Simulation summary

We ran rev-vdW-DF2 on a neutral antimony self-interstitial (Sb_{i}) in Sb6Se2Te7 (C2/m) (30-atom supercell, referenced to the pure elements) and found that its formation energy is 1.67 eV.

When a two-dimensional crystal of NiGaS2Br2 (Pmm2) (2 ML) is calculated with DFT (r2SCAN), the net magnetic moment is 0.02 μB/atom.

We ran DFT-PBE on a (100)-oriented surface of Ruddlesden-Popper rubidium tetrachlorocadmate (film thickness 5.2 Å) and found that its ionization energy is 6.45 eV.

We ran DFT-PBE on ordered Hg0.5Zn0.5Se (P63mc) and found that its lowest optical phonon at the zone centre (negative if imaginary) is 22.05 cm⁻¹.

We ran PET-OMat-S (machine-learned potential) on Fe3CuCo4Mn4Ni4 (I4mm) and found that its formation energy is -0.02 eV/atom.

When a (100)-oriented surface of ruthenium diboride (Pmmn) (film thickness 5.7 Å) is calculated with PET-OMAD-S (machine-learned potential), the surface energy is 2.76 J/m2.

We ran HSE06@PBE on a (001)-oriented surface of elemental silicon (5.4-Å-thick slab passivated with hydrogen) and found that its ionization energy is 5.80 eV.

We ran DFT-PBE on InGaAl2O6 (R3) and found that its formation energy is -2.30 eV/atom.